First-principles data

gas-phase dissociative electron attachment e⁻ + SiMe3(CH2Ph) → SiMe2(CH2Ph)⁻ + CH3 | PBE0-D3(BJ)//ωB97X-D3(BJ) (remark: not checked against measurements) | 0 K thermochemical threshold energy 2.75 eV
gadolinium-doped tetragonal Hf0.5Zr0.5O2 (space group P42/nmc) with Gd on 6.25% of its cation sites and compensating vacancies on 1.56% of its O sites, clamped to the polar phase's (111) plane at -3% biaxial strain, in its own lowest orientation, one quasi-random Hf15Zr15Gd2O63 cell | GGA-PBEsol (remark: not checked against measurements; the tetragonal cell is distorted, and is tetragonal only on average) | shortest cell edge in the pseudocubic setting 5.107 Å | middle pseudocubic lattice parameter 5.117 Å | longest cell edge in the pseudocubic setting 5.213 Å
wz-GaN:Be,Sn with 25% Be and 25% Sn as percentages of all cation sites, stress-free, one quasi-random Ga24Be12Sn12N48 cell, single domain | HSE (remark: not checked against measurements) | C11 313 GPa | C12 110 GPa | C13 98 GPa | C33 334 GPa | C44 91 GPa
zb-Al0.75Sc0.25N:Si with Si on 18.8% of cation sites and compensating cation vacancies on 6.25%, stress-free, one quasi-random Al24Sc12Si9N48 cell | r2SCAN+rVV10 | ECN of Al 3.9 | d_mean(Al), bond length 1.892 Å | ECN of Sc 3.9 | d_mean(Sc), bond length 2.078 Å | ECN of Si 3.8 | d_mean(Si), bond length 1.763 Å
aqueous [Hf(OH)4(H2O)2], distorted octahedral, singlet | ωB97M-V/SMD//B3LYP-D4 with no outer waters | HOMO energy -10.552 eV | E(LUMO) (may correspond to a diffuse state) 0.599 eV | continuum solvation energy -217.2 kJ mol⁻¹ | magnitude of the dipole moment 15.72 D
otherwise H-covered Si(001)-2×1, reaction AsH2* + H* → AsH* + H2(g) (elimination from an adsorbed fragment; the group's H leaves with the other site's H, and its As atom bonds to that site) at the two atoms of one dimer (Si-AsH2 and Si-H), 2.36 nm² cell | rev-vdW-DF2//r2SCAN+rVV10 (remark: not checked against measurements; a structure isn't fully relaxed) | activation barrier 2.25 eV | energy barrier of the reverse surface reaction, from adsorbed products 1.47 eV
O2 interstitial in amorphous In-Ga oxide with a cation ratio of In:Ga = 2:1, at a site beside a void where it rests at charge 0 as a triplet O2 molecule, with O bonded to Ga at 2.33 Å, and O bonded to In at 2.41 Å, Fermi level at the conduction band minimum, against O2 gas | HISS (remark: a learned potential made the glass; not checked against measurements, and a related check on crystals missed; without dispersion; one site in one model) | E_f (q = 0) 1.78 eV | E_f (q = -1) -0.02 eV
gaseous Mo(tBu)F5 | PBE0-D3(BJ) | r(Mo-C) between the central atom and the ligand 2.198 Å | shortest Mo–F bond distance between the central atom and a ligand 1.834 Å | maximum Mo-F distance between the central atom and its ligands 1.857 Å | q(Mo) of the central atom, IAO 2.13 e | q_Bader(Mo), central atom 2.88 e
amorphous Ga-Zn oxide (Ga:Zn = 1:1), O atom (bonded to 2 Ga and 2 Zn; 3.07 Å from the defect) at an O vacancy (charge 0; the missing O was bonded to 1 Ga and 3 Zn; nearest metals Ga at 1.6 Å, Zn at 1.8 Å, Zn at 2.5 Å, Zn at 2.7 Å and Ga at 3.6 Å) | HSE06 on r2SCAN geometries (remark: such values missed their lab check; a learned potential made the glass) | ¹⁷O quadrupole coupling constant (C_Q) 3.49 MHz
calcium–platinum neutral-atom pair in isolation, lowest electronic state found, classical scattering by the repulsive part of the potential, by centre-of-mass energy | scalar-relativistic MP2 (remark: not checked against measurements) | diffusion cross section at 100 eV 4.20 Å²
gaseous [Zr(SiH3)4]2 | PBE0-D3(BJ) (remark: a species has a lower, rearranged form) | permanent dipole moment 3.65 D | HOMO level -6.11 eV | computed HOMO–LUMO gap 3.08 eV | zero-point energy (ZPE) 516.2 kJ mol⁻¹ | standard molar entropy S°_m(298 K) 690 J/(mol K) | ω of the strongest IR band (harmonic) 837 1/cm
Mo-doped Σ7 (21-30)[0001] symmetric tilt grain boundary of hcp Ru, substituting for Ru 2.7 Å from the boundary plane, one solute atom per 0.61 nm² | r²SCAN (remark: this method missed its lab check) | segregation energy ΔE_seg from a bulk Ru substitutional site (negative if bound) -0.26 eV
F on O's site in amorphous In2O3, at an O site originally bonded to In at 2.15 Å, In at 2.17 Å, In at 2.20 Å, In at 2.33 Å | HSE (remark: a learned potential made the glass; not checked against measurements; one site in one model) | O vacancy filling energy relative to ½F2 (q = 0 empty, q = +1 filled, EF at the CBM, negative if exothermic) -4.32 eV | O vacancy filling energy relative to ½F2 (q = +2 empty, q = +1 filled, EF at the CBM, negative if exothermic) -3.82 eV
elementary step CHOH(ad) → CH(ad) + OH(ad) on ε-TaN(10-11) terminated by N atoms | harmonic transition-state theory on RPBE//rev-vdW-DF2 | log10 k_fwd (s⁻¹) at 200 °C 13.0 | log10 k_fwd (s⁻¹) at 300 °C 13.1 | log10 k_fwd (s⁻¹) at 400 °C 13.1 | log₁₀(k_−1/s⁻¹), reverse step, per site with θ = 1 for each reacting adsorbate, T = 300 °C -6.7
loss of one H atom from adsorbed CH3 to the surface, forming CH2* and H*, on Si-terminated WSi2(112) in the tetragonal phase | optB88-vdW//rev-vdW-DF2 (remark: the same calculation in rev-vdW-DF2 missed its lab check; the surface itself rearranges) | activation barrier relative to the adsorbed reactant 1.62 eV
zinc-blende CdS in F-43m, interstitial Ru | r²SCAN (remark: the spin is unsure; a lower state may be missing) | N_unpaired (q = +3) 5 | N_unpaired (q = +2) 4 | N_unpaired (q = +1) 3 | N_unpaired (q = 0) 2 | local magnetic moment on the Ru atom in charge state +3, within its PAW sphere 3.12 μ_B | local magnetic moment on the Ru atom in charge state +2, within its PAW sphere 2.77 μ_B
(-111)-oriented monoclinic HfO2 after surface hydroxylation (2.3 × 10¹⁴ terminal and 2.3 × 10¹⁴ bridging OH groups/cm²), surface Hf atom (bonded to 6 O, and to O of the adsorbate; 1.8 Å below the adsorbate-free surface's top heavy atom; one of 2 alike) beside reacted acetic acid (split into C2H3O2 (on Hf) and H (on O)), coverage 0.76 per nm² | r2SCAN+rVV10 (remark: other products may be lower) | shortest Hf–O bond length 2.07 Å | largest bonded Hf–O distance 2.26 Å | d(Hf–O_ads) 2.20 Å
wurtzite-phase Al0.75Sc0.25N in which phosphorus occupies 2.08% of the anion positions, stress-free, one quasi-random Al36Sc12PN47 cell | r2SCAN+rVV10 | ECN of P 4.1 | d_mean(P), bond length 2.315 Å
gas-phase reaction GaHF2 → GaHF + F | a collision-limit estimate on PBE0-D3(BJ) (remark: not checked against measurements) | log10 of an upper bound on the high-pressure rate constant in s⁻¹ at 200 °C -39.6 | log10 of an upper bound on the high-pressure rate constant in s⁻¹ at 300 °C -29.7 | log10 of an upper bound on the high-pressure rate constant in s⁻¹ at 400 °C -22.7
monoclinic P21/c HfO2 with 18.8% cation-site Yb doping and 4.69% of O sites vacant for charge compensation, stress-free, one quasi-random Hf26Yb6O61 cell | HSE (remark: not checked against measurements; 4f levels left out) | computed VBM–CBM gap (counting any defect levels) 5.30 eV
gas-phase ion-pair formation e⁻ + Ru(CO)3(NMe3) → Ru(CO)2(NMe3)⁻ + CO⁺ + e⁻ | ωB97M-V//ωB97X-D3(BJ) (remark: not checked against measurements) | 0 K thermochemical threshold energy 15.34 eV
wurtzite ZnO with Li on 4.17% of the cation sites and Y on 4.17% of the cation sites, stress-free, one quasi-random Zn44Li2Y2O48 cell, single domain | LDA (remark: not checked against measurements) | e33 piezoelectric coefficient 1.55 C m⁻² | e31 piezoelectric coefficient -0.72 C m⁻² | e15 piezoelectric coefficient -0.53 C m⁻² | e31,eff of a substrate-clamped thin film -1.62 C m⁻²
rubidium–iridium neutral-atom pair in isolation, lowest electronic state found, the interaction energy over the bare nuclei's repulsion | scalar-relativistic r2SCAN (remark: not checked against measurements) | interatomic screening function at 0.35 Å separation 0.0825 | interatomic screening function at 0.4 Å separation 0.0649 | interatomic screening function at 0.45 Å separation 0.0514 | interatomic screening function at 0.5 Å separation 0.0406 | interatomic screening function at 0.6 Å separation 0.0258 | interatomic screening function at 0.7 Å separation 0.0172
LaF3(0001), 1.33 nm² cell | r2SCAN+rVV10 | valence band edge of the slab, referenced to the vacuum level -8.97 eV | lowest unoccupied state of the slab, referenced to the vacuum level -2.04 eV
clean Cu(111), ordered monolayer of the alcohol C18H38O (R-OH → RO* + ½ H2, R = octadecyl), 3.64 molecules per nm², 1 per cell | rev-vdW-DF2 (remark: not checked against measurements) | monolayer formation energy per molecule from the uncoated substrate and the vapor (negative values favorable) -1.68 eV | area-normalised energy of reaction between the uncoated substrate and the vapour (negative when exothermic) -6.1 eV/nm² | work function of the bare surface 5.07 eV
cubic AsB, interstitial C atom, charge +1, 1 unpaired electron, no free-carrier scattering, 1e20 defects/cm³ | PBEsol (partly with r2SCAN force constants) + T-matrix and Boltzmann transport (remark: the same calculation in r2SCAN missed its lab check on dopants that give free carriers; leaves out scattering by the defect's spin or reorientation; from a small supercell, whose images affect the defect strongly) | average phonon-defect scattering rate at 1.5 THz 1.1 ns⁻¹ | average phonon-defect scattering rate at 2 THz 4.6 ns⁻¹ | average phonon-defect scattering rate at 3 THz 67 ns⁻¹ | average phonon-defect scattering rate at 4 THz 97 ns⁻¹ | average phonon-defect scattering rate at 6 THz 41 ns⁻¹ | average phonon-defect scattering rate at 8 THz 38 ns⁻¹
SiHCl3 adsorbate on IrSi(011) with Si termination, indexed with axes b < a < c | rev-vdW-DF2 | longest Cl-Si bond length in the adsorbate 2.05 Å | Si–H bond length in the adsorbate 1.51 Å
bare C54-TiSi2(001), C atom (in C2H6NSn; bonded to 3 H and N) of reacted Sn(NMe2)4 (split into C2H6NSn (on Si and Ti), 2 × C2H6N (on Ti) and C2H6N (on Si)), coverage 0.64 per nm² | r2SCAN on r2SCAN+rVV10 geometries (remark: the thin slab distorts; the surface is metastable, as it has a lower form; other products may be lower) | ground-state Bader charge of C 0.40 e
clean GaN(10-10) surface, C atom (in C2H3O2; bonded to 2 O and C) of reacted acetic acid (split into C2H3O2 (on Ga) and H (on N)), coverage 1.01 per nm² | HSE06 ΔSCF on r2SCAN+rVV10 geometries (remark: its lab check passed, but had no case like this; other products may be lower; less sure, as electrons probably drifted into a level that the hole pulls down) | binding energy Eb of the carbon 1s level with respect to the vacuum level of the surface without adsorbates (calibrated to one measured line) 294.02 eV
the gas-phase dissociative electron attachment e⁻ + MoOF3 → MoF3 + O⁻ | CCSD(T)//ωB97X-D3(BJ) (remark: not checked against measurements; some of this molecule's thresholds have a large triples correction) | 0 K thermochemical threshold energy 4.67 eV
O2–ScSi(010) adsorption system (scandium/silicon surface termination, Miller indices in the c < a < b setting) | optB88-vdW//rev-vdW-DF2 (remark: the same calculation in rev-vdW-DF2 missed its lab check; the program warned about an electronic state) | adsorption energy E_ads (negative = bound) -4.17 eV | formation energy with H2O(g) and H2(g) as reference states 0.60 eV
Ge(100) (2×1) reconstructed surface with every dimer atom capped by one H, (dimethylamino)trimethylsilane adsorbed, 1.28 nm² cell | transition-state theory on optB88-vdW//r2SCAN+rVV10 (remark: not checked against measurements) | log10[k_des,mol (s⁻¹)] at 150 °C 10.8 | log10[k_des,mol (s⁻¹)] at 250 °C 12.0 | log10[k_des,mol (s⁻¹)] at 350 °C 12.8